Calculated properties

1. HfZrO4 (Pc), La on Zr's site next to La on Zr's site, polar orthorhombic phase, Hf and Zr in alternate (001) planes, charge -1, spin 1/2, about C1 symmetry, nucleus: La with 8 O at 2.30 to 2.85 Å, part of the defect, 2.3 Å from the atom with the most spin: PBEsol on HSE06 geometries (remark: this charge is never the stable one) site spin magnetisation (Voronoi-cell integration) 0.037 electrons
2. 4H-SiC (P63mc), B on C's site next to Mg on Si's site, 4H polytype, charge -2, spin 1/2, on the quasi-cubic site of C and the quasi-cubic site of Si, about C3v symmetry, nucleus: Si with 1 B at 1.89 Å and 3 C at 1.89 to 1.92 Å, 1.89 Å from the atom with the most spin, mean of 3 alike: r²SCAN on HSE06 geometries site spin magnetisation (Voronoi-cell integration) 0.015 electrons
3. ZnO, substitutional Pd impurity at the Zn site, charge -1, spin 1/2, about Cs symmetry, nucleus: Pd with 3 O at 2.10 to 2.31 Å, part of the defect and with the most spin: PBEsol on HSE06 geometries site spin magnetisation (Voronoi-cell integration) 0.612 electrons
4. HfSiO₄ (I4₁/amd), Si-H pair (Si_Hf–Hᵢ), charge +2, spin 1/2, about C1 symmetry, nucleus: Si with 5 O at 1.68 to 1.92 Å and 1 Si at 2.51 Å, part of the defect, 3.18 Å from the atom with the most spin: r²SCAN on HSE06 geometries site spin magnetisation (Voronoi-cell integration) -0.002 electrons
5. InP, vacancy-H pair (V_P–Hᵢ), charge +1, spin 1/2, about Cs symmetry, nucleus: In with 4 P at 2.55 to 2.56 Å, 4.23 Å from the atom with the most spin, mean of 2 alike: PBEsol on HSE06 geometries (remark: this charge is never the stable one) site spin magnetisation (Voronoi-cell integration) 0.019 electrons
6. hexagonal La2O3 (P-3m1), Hf on La's site next to interstitial H, charge -1, spin 1/2, about Cs symmetry, nucleus: La with 7 O at 2.34 to 2.76 Å, 3.75 Å from the atom with the most spin: PBEsol on HSE06 geometries (remark: a lower, rearranged state exists; the cell is far too small for this state) site spin magnetisation (Voronoi-cell integration) 0.083 electrons
7. β-Si₃N₄ (P6₃/m), substitutional Se impurity at the N site, charge +2, spin 1/2, on the N site with 3 Si at a mean 1.73 Å, about C3h symmetry, nucleus: Si with 4 N at 1.72 to 1.78 Å, 3.39 Å from the atom with the most spin, mean of 6 alike: PBEsol on HSE06 geometries site spin magnetisation (Voronoi-cell integration) 0.002 electrons
8. rutile SnO₂, substitutional vanadium impurity at the Sn site, charge 0, spin 1/2, about D2h symmetry, nucleus: Sn with 6 O at 2.05 to 2.10 Å, 3.69 Å from the atom with the most spin, mean of 4 alike: HSE06 site spin magnetisation (Voronoi-cell integration) 0.000 electrons
9. ZrSiO4 (I41/amd), vacancy of O, charge +1, spin 1/2, about Cs symmetry, nucleus: O with 1 Si at 1.66 Å and 2 Zr at 2.16 to 2.27 Å, 3.92 Å from the atom with the most spin: r²SCAN on HSE06 geometries (remark: this charge is never the stable one) site spin magnetisation (Voronoi-cell integration) 0.028 electrons
10. monoclinic ZrO2 (P21/c), N on O's site next to Si on Zr's site, charge +2, spin 1/2, on the O site with 3 Zr at a mean 2.09 Å, about C1 symmetry, nucleus: Si with 4 O at 1.71 to 1.79 Å and 1 N at 1.84 Å, part of the defect, 1.84 Å from the atom with the most spin: DD-PBE0 on HSE06 geometries site spin magnetisation (Voronoi-cell integration) -0.002 electrons
11. theta-Al₂O₃, F-N pair (F_O–N_O), charge +1, spin 1/2, on the O site with 3 Al at a mean 1.83 Å and the O site with 3 Al at a mean 1.79 Å, about C1 symmetry, nucleus: Al with 4 O at 1.86 to 1.99 Å and 1 N at 1.88 Å, 1.88 Å from the atom with the most spin: HSE06 site spin magnetisation (Voronoi-cell integration) 0.000 electrons, l = 0 projected spin population in the atom's PAW sphere -0.004 electrons, p contribution to the site's PAW-sphere spin magnetisation -0.004 electrons, atomic d spin population ρ_d (PAW sphere) 0.002 electrons
12. c-In₂O₃, substitutional Os impurity at the In site, charge +1, spin 1, on the In site with 6 O at a mean 2.18 Å, about Ci symmetry, nucleus: In with 6 O at 2.12 to 2.29 Å, 3.35 Å from the atom with the most spin, mean of 2 alike: PBEsol on HSE06 geometries site spin magnetisation (Voronoi-cell integration) 0.013 electrons
13. GaP, substitutional Au impurity at the Ga site, charge +1, spin 3/2, about Td symmetry, nucleus: Ga with 4 P at 2.35 to 2.37 Å, 3.85 Å from the atom with the most spin, mean of 12 alike: DD-PBE0 on HSE06 geometries (remark: the ground state is unsure) site spin magnetisation (Voronoi-cell integration) 0.016 electrons
14. rutile (TiO₂), substitutional Ag impurity at the Ti site, charge -2, spin 1/2, about C2h symmetry, nucleus: Ti with 6 O at 1.87 to 2.05 Å, 3.49 Å from the atom with the most spin, mean of 2 alike: PBEsol on HSE06 geometries site spin magnetisation (Voronoi-cell integration) 0.019 electrons
15. bixbyite Y₂O₃, F-Ge pair (F_O–Ge_Y), charge -1, spin 1/2, on the Y site with 6 O at a mean 2.28 Å, about C1 symmetry, nucleus: F with 3 Y at 2.20 to 2.38 Å, part of the defect, 2.93 Å from the atom with the most spin: HSE06 site spin magnetisation (Voronoi-cell integration) 0.004 electrons, p contribution to the site's PAW-sphere spin magnetisation -0.001 electrons
16. m-HfO₂, C-Mg pair (C_O–Mg_Hf), charge 0, spin 1, on the O site with 3 Hf at a mean 2.08 Å, about C1 symmetry, nucleus: Hf with 6 O at 2.09 to 2.18 Å and 1 C at 2.34 Å, 2.34 Å from the atom with the most spin: r²SCAN on HSE06 geometries (remark: the ground state is unsure) site spin magnetisation (Voronoi-cell integration) 0.080 electrons